{"formula": "tetragonal La2Pt3Si4Zr", "sg": "No. 115", "xc": "DFT (r2SCAN)", "volume [Å³ per atom]": 19.3}
{"formula": "Ba2IrSnN", "sg": "P4/mmm", "xc": "r2SCAN+rVV10", "mean Bader charge (Ba) [e]": 1.23, "mean Bader charge (Ir) [e]": -0.17, "mean Bader charge (Sn) [e]": -1.07, "mean Bader charge (N) [e]": -1.23}
{"formula": "monoclinic LaP3Si", "sg": "No. 14", "xc": "DFT (r2SCAN)", "electron density of states mass [m_e]": 0.60, "effective density of conduction states at 300 K [per cm³]": 1.2e+19, "distance to the next conduction band [eV]": 0.20, "hole mass [m_e]": 0.78, "hole density of states mass [m_e]": 2.4, "effective density of valence states at 300 K [per cm³]": 9.1e+19}
{"formula": "orthorhombic AlGa2NiPt2Ti3", "sg": "No. 38", "xc": "DFT (r2SCAN)", "shear modulus [GPa]": 75.3, "Young's modulus [GPa]": 197, "Poisson ratio": 0.31, "density [g/cm³]": 9.39, "hydrostatic bulk modulus [GPa]": 167, "universal anisotropy index": 0.69}
{"formula": "orthorhombic FeLi3N2", "sg": "No. 72", "xc": "DFT (r2SCAN)", "bulk over shear modulus": 1.24, "longitudinal sound speed [km/s]": 7.84, "transverse sound speed [km/s]": 4.89, "mean sound speed [km/s]": 5.39, "Debye temperature [K]": 766, "minimum lattice thermal conductivity [W/(m K)]": 2.2}
{"formula": "cubic AgBa2H6Na", "sg": "No. 225", "xc": "DFT (r2SCAN)", "r2SCAN gap without the coupling [eV]": 1.41}
{"formula": "C15 V2Zr", "xc": "DFT (r2SCAN)", "field gradient Vzz (Zr) [×10²¹ V/m²]": 0.77, "field gradient's asymmetry (Zr)": 0.00, "quadrupole coupling size (Zr) [MHz]": 3.26, "highest NQR line (Zr) [MHz]": 0.978, "field gradient Vzz (V) [×10²¹ V/m²]": 1.32, "field gradient's asymmetry (V)": 0.21}
{"formula": "LiTlMn2Cl6", "sg": "C2/c", "xc": "r2SCAN+U+rVV10", "field gradient Vzz (Mn) [×10²¹ V/m²]": 2.37, "field gradient's asymmetry (Mn)": 0.64, "quadrupole coupling size (Mn) [MHz]": 18.9, "highest NQR line (Mn) [MHz]": 5.31}
{"formula": "monoclinic CoLa8NiRu2", "sg": "No. 10", "xc": "DFT (r2SCAN)", "electrons per atom (filled shells, Ni 3d)": 8.9, "band centre from the Fermi level (filled shells, Ni 3d) [eV]": -2.26, "electrons per atom (filled shells, Ru 4d)": 7.4, "band centre from the Fermi level (filled shells, Ru 4d) [eV]": -2.15}
{"formula": "orthorhombic Al3La2Sn3", "sg": "No. 47", "xc": "DFT (r2SCAN)", "unscreened plasma energy of free electrons [eV]": 5.81, "least unscreened plasma energy over polarisations [eV]": 5.17, "lowest plasmon [eV]": 13.47, "plasmonic quality −ε1/ε2 at 633 nm": 0.75, "sunlight absorbed by an opaque piece [%]": 27, "daylight through a 10 nm film [%]": 21}
{"formula": "rhombohedral Au2In3Sn", "sg": "No. 160", "xc": "DFT (r2SCAN)", "nearest neighbours (Au–In) [Å]": 2.83, "nearest neighbours (Au–Sn) [Å]": 2.86}
{"formula": "RbK3Sb2O5", "sg": "Cm", "xc": "DFT (r2SCAN)", "energy above hull [meV/atom]": 16, "cohesive energy [eV/atom]": 3.71, "density [g/cm³]": 3.63, "formation energy with spin-orbit coupling [eV/atom]": -1.651}
{"formula": "tetragonal AlLa2OSr", "sg": "No. 123", "xc": "r2SCAN+rVV10", "electrons per atom (filled shells, O 2p)": 4.9, "band centre from the Fermi level (filled shells, O 2p) [eV]": -5.33}
{"formula": "La6NiGe2S14", "sg": "P3", "xc": "r2SCAN shifted to the HSE06 gap", "onset of direct absorption at 1 per μm [eV]": 3.01, "calculated onset above band gap [eV]": 0.23, "onset of direct absorption at 10 per μm [eV]": 3.75, "direct absorption at 589 nm [per μm]": 0.00, "efficiency of an ideal solar cell 0.5 μm thick by direct absorption [%]": 4.4}
{"formula": "triclinic C14H18N4Se2", "sg": "No. 2", "xc": "r2SCAN+rVV10", "distance to the next valence band [eV]": 0.00}
{"formula": "trigonal GeO6RuTl", "sg": "No. 149", "xc": "r2SCAN shifted to the HSE06 gap", "calculated onset above band gap [eV]": 0.16, "onset of direct absorption at 10 per μm [eV]": 2.45, "direct absorption at 589 nm [per μm]": 0.00, "efficiency of an ideal solar cell 0.5 μm thick by direct absorption [%]": 16.1}
{"formula": "ethanol (C2H6O)", "sg": "No. 7", "xc": "r2SCAN+rVV10", "calculated least direct gap [eV]": 6.50}
{"formula": "W4Mo3", "sg": "I4/mmm", "xc": "DFT (r2SCAN)", "states at the Fermi level per eV per atom of its element (W 5d)": 0.40, "states at the Fermi level per eV per atom of its element (Mo 4d)": 0.46}
{"formula": "orthorhombic Ga3Ni7Zn2", "sg": "No. 69", "xc": "DFT (r2SCAN)", "energy of formation [eV per atom]": -0.31}
{"formula": "orthorhombic CuH4K3", "sg": "No. 59", "xc": "DFT (r2SCAN)", "hole mass (along a) [m_e]": 0.83, "hole mass (along b) [m_e]": 8.5, "hole mass (along c) [m_e]": 14}
{"formula": "cubic IrRhV6", "sg": "No. 200", "xc": "DFT (r2SCAN)", "states at the Fermi level per eV per atom of its element (V 3d)": 0.51, "states at the Fermi level per eV per atom of its element (Rh 4d)": 0.25, "states at the Fermi level per eV per atom of its element (Ir 5d)": 0.16}
{"formula": "monoclinic B2Ba2KNaO6", "sg": "No. 12", "xc": "DFT (r2SCAN)", "electrons per atom (filled shells, K 3p)": 5.9, "band centre from the valence band top (filled shells, K 3p) [eV]": -12.15, "electrons per atom (filled shells, Ba 5p)": 5.9, "band centre from the valence band top (filled shells, Ba 5p) [eV]": -10.87, "electrons per atom (filled shells, B 2p)": 1.1, "band centre from the valence band top (filled shells, B 2p) [eV]": -3.82}
{"formula": "orthorhombic C6H4N2O5", "sg": "No. 19", "xc": "r2SCAN+rVV10", "energy above hull [meV/atom]": 480, "cohesive energy [eV/atom]": 4.97, "density [g/cm³]": 1.83}
{"formula": "monoclinic BiLa4SnTe2", "sg": "No. 10", "xc": "r2SCAN+rVV10", "mean Bader charge (La) [e]": 1.54, "mean Bader charge (Sn) [e]": -1.80, "mean Bader charge (Bi) [e]": -1.60, "mean Bader charge (Te) [e]": -1.37}
{"formula": "cubic LiOsSnTa", "sg": "No. 216", "xc": "DFT (r2SCAN)", "energy above hull [meV/atom]": 20, "cohesive energy [eV/atom]": 5.57, "density [g/cm³]": 13.08, "formation energy with spin-orbit coupling [eV/atom]": -0.336}
{"formula": "hexagonal SrTl2", "sg": "No. 194", "xc": "DFT (r2SCAN)", "reflectance (450 nm) [%]": 60, "reflectance (550 nm) [%]": 70, "reflectance (633 nm) [%]": 68, "reflectance (650 nm) [%]": 68}
{"formula": "C6H3ClF3NO", "sg": "P21/c", "xc": "r2SCAN+rVV10", "electron density of states mass [m_e]": 17, "effective density of conduction states at 300 K [per cm³]": 1.8e+21, "distance to the next conduction band [eV]": 0.00, "hole mass [m_e]": 25, "hole density of states mass [m_e]": 12, "effective density of valence states at 300 K [per cm³]": 1.1e+21}
{"formula": "trigonal Al4La3Si6", "sg": "No. 164", "xc": "DFT (r2SCAN)", "mean Bader basin volume (La) [Å³]": 23.0, "mean Bader basin volume (Al) [Å³]": 8.7, "mean Bader basin volume (Si) [Å³]": 29.9}
{"formula": "tetragonal Rh5Ta4", "sg": "No. 139", "xc": "DFT (r2SCAN)", "field gradient Vzz (Ta) [×10²¹ V/m²]": 3.39, "field gradient's asymmetry (Ta)": 0.11, "quadrupole coupling size (Ta) [MHz]": 260, "highest NQR line (Ta) [MHz]": 55.6}
{"formula": "C16H20Cl2NiO10", "sg": "P-1", "xc": "r2SCAN+rVV10", "gap slope with pressure [meV/GPa]": 79.5, "calculated gap slope with log volume [eV]": -1.06, "calculated least direct gap slope with log volume [eV]": -0.95, "hydrostatic bulk modulus [GPa]": 13.4}
{"formula": "orthorhombic HfNiRuZn", "sg": "No. 47", "xc": "DFT (r2SCAN)", "remark": "metallic, and in good metals electrons carry most of the heat", "electronic thermal conductivity by Wiedemann Franz at 300 K [W/(m K)]": 56, "bulk over shear modulus": 2.39, "longitudinal sound speed [km/s]": 4.96, "transverse sound speed [km/s]": 2.57, "mean sound speed [km/s]": 2.88, "Debye temperature [K]": 353, "minimum lattice thermal conductivity [W/(m K)]": 0.96}
{"formula": "monoclinic Br8CrMg3", "sg": "No. 12", "xc": "r2SCAN+U+rVV10", "energy of formation [eV per atom]": -1.51}